Calculations on Al4NP2As (space group Pm) (keeping the Ga4NP2As lattice) with PET-MAD-S 1.6 (machine-learned potential) (remark: without LO-TO splitting) yield a highest phonon wavenumber at q = 0 (without LO–TO splitting) of 606 cm⁻¹.